Calculated properties

Formula	Space group	System	expt.	Method	Computed band gap [eV]
SnGeBi4Te8	Cm	-	-	r2SCAN+D3(BJ)	0.27
TiWMoCo5	Amm2	-	-	PBEsol+DMFT	0.00
HfTiZr2Ta4Ge4	P4mm	+2% uniaxial strain along [100]	-	OFR2	0.00
SnSiC3	R3m	-	-	LDA	0.00
Br3F	Cmc2_1	at 6 GPa	-	HSE06+D3	2.31
Cu3TaS3Te	R3m	+2% uniaxial strain along [1-100]	-	r2SCAN	1.75
LuMnRuGe2	I-4m2	-	-	r2SCAN	0.00
RuRhAl	Cmcm	on the lattice of RuCoAl	-	PBEsol	0.00
β-CuCNS	R3m	-2% biaxial strain in the (10-10) plane	CuCNS (β, R3m): optical gap = 3.6 eV (p-type, absorption edge at 345 nm, diffuse reflectance)	HSEsol	3.26
Sn6SSe4Te	P3m1	on the lattice of Ge6SSe4Te	-	sX-LDA	0.00
Ca3LaPd4	P4/mmm	-	-	HSE06	0.00
WAlO4	C2/m	+3% biaxial strain in the (100) plane	-	HSE06	2.21